Calculated properties

bond scission in WCl<sub>6</sub>* giving WCl<sub>5</sub>* + Cl* on Si-terminated tetragonal WSi<sub>2</sub>(112) after adsorption of an additional 14.5 Si atoms nm⁻², slab cell with a surface area of 1.24 nm²
functional: RPBE//rev-vdW-DF2
remark: this method puts whole depositions too far uphill; the layer rearranges into a lower form than its reference; an adsorbed state may be short-lived; the surface itself rearranges; the search may have missed a lower arrangement of the layer
reaction energy (each species adsorbed separately): -1.14 eV

ZrN (Fm-3m, #225), vacancy-mediated migration of lanthanum, occupying the Zr lattice site, associated with a missing Zr atom
functional: DFT-r2SCAN
Bader charge of La (in the lowest state): 1.45 e
magnetic moment of La (in the lowest state): 0 μB
relaxation volume (in the lowest state): 7.5 Å³
shortest La-N distance (in the lowest state): 2.44 Å

amorphous InGaO_x (In/Ga = 2/1), O atom (bonded to 2 In and 1 Ga; 3.94 Å from the defect) at an O vacancy (charge 0; the missing O was bonded to 4 In; nearest metals In at 1.7 Å, In at 1.9 Å, In at 2.3 Å, In at 2.4 Å and Ga at 3.5 Å)
functional: DFT-r2SCAN
remark: such values missed their lab check; a learned potential made the glass; it may ionize in a larger cell
quadrupole coupling C_Q of ¹⁷O: 4.87 MHz
field-gradient asymmetry η: 0.72

IrSi (Pnma, #62), cleavage on the (100) plane, MnP-type, b < a < c, cleaved between atomic layers 0.76 Å apart, both faces Si-terminated
functional: DFT-r2SCAN
traction (at a rigid opening of 1.05 Å): 30.8 GPa
traction (at a rigid opening of 1.4 Å): 19.0 GPa
traction (at a rigid opening of 1.9 Å): 8.25 GPa
traction (at a rigid opening of 2.6 Å): 2.68 GPa
traction (at a rigid opening of 3.6 Å): 0.66 GPa

monoclinic ZrO2 (P21/c), Ba on Zr's site, net spin 1 μB at charge +1 and 0 μB at charge 0
functional: HISS + one-dimensional multiphonon theory with HSE06 coupling
remark: the same atoms are lower as another defect; the host also self-traps holes; near or past the s-wave limit, so it only shows fast capture; such values missed their lab check badly, and real capture can be far faster
direct multiphonon capture cross-section at 300 K (hole capture at charge 0): 5.3e-14 cm²

fluorine-passivated Si(100)-2×1 surface with a single F on every dimer atom, Ti atom (in C6H18N3Ti; bonded to 3 N, and to F of the surface) of reacted Ti(NMe2)4 (split into C6H18FN3Ti (with F from the slab, with no bond to the surface) and C2H6N (on Si)), surface coverage 0.85 nm⁻²
functional: r2SCAN on r2SCAN+rVV10 geometries
remark: other products may be lower
Bader charge of Ti (ground state): 2.06 e
Bader charge of Ti (with the core hole, counting its charge): 1.80 e
adsorbate's gain of Bader electrons with the core hole (which overstates the charge transfer): 0.18

elementary step SiF<sub>2</sub>N(CH<sub>3</sub>)<sub>2</sub>* + * → SiFN(CH<sub>3</sub>)<sub>2</sub>* + F* on Mo<sub>5</sub>Si<sub>3</sub>(110) with Si termination
functional: optB88-vdW//rev-vdW-DF2
remark: not checked against measurements
reaction energy (each species adsorbed separately): 0.49 eV

InAl3P4 (P-43m), Ca on Al's site, an ordered alloy
functional: DFT-HSE06
remark: not converged with the cell's size; the host's gap may be too narrow; not checked against measurements
transition level above valence band (0/-1): 0.36 eV
transition level below conduction band (0/-1): 2.05 eV

Ru diffusion along the coincidence interface between Rh (111) and the Ta-terminated (0001) face of WC-type TaN, domain-matched at 16:13 surface unit cells, 13.9° twist, TaN carrying strains of 1.5% and 1.5%
functional: RPBE
remark: the same calculation in r2SCAN missed its lab check; an idealized interface; not relaxed in its magnetic state
segregation energy from its most stable site in bulk Rh (negative if bound): 0.07 eV

amorphous InZnO_x (In/Zn = 1/1), O atom (bonded to 3 In and 1 Zn; 2.40 Å from the defect) at interstitial H (charge +1; as a hydroxyl; nearest metals In at 2.6 Å, In at 2.7 Å, In at 2.7 Å, In at 2.8 Å and In at 2.9 Å)
functional: HSE06 on r2SCAN geometries
remark: such values missed their lab check; a learned potential made the glass
quadrupole coupling C_Q of ¹⁷O: -2.14 MHz

the gas-phase ligand exchange Si(CH2CH3)(CH3)3 + Zn(C2H5)2 → Si(CH2CH3)2(CH3)2 + Zn(C2H5)(CH3)
functional: ωB97X-D3(BJ)
Si-C distance (reacting bond in the first reactant): 1.87 Å
Si-C Mayer bond order (reacting bond in the first reactant): 1.13
Hirshfeld charge on the Si in the first reactant: 0.38 e
Zn-C distance (reacting bond in the second reactant): 1.96 Å
Zn-C Mayer bond order (reacting bond in the second reactant): 0.97
Hirshfeld charge on the Zn in the second reactant: 0.48 e

amorphous Ta<sub>2</sub>O<sub>5</sub> surface with an OH density of 4.7 nm⁻², etch step *Ta + *OH + HCl(g) → *Ta-Cl + H2O(g) (HCl turning OH into H2O), 1.27 nm² slab cell
functional: RPBE//r2SCAN+rVV10
remark: not checked against measurements; a barrierless path may exist; a higher saddle may lie on the way; one patch of a glass that a learned potential made; the saddle covers only a later part of the step; the saddle covers only part of the step; the surface is metastable, as it has a lower form
reverse barrier (from the adsorbed products): -0.01 eV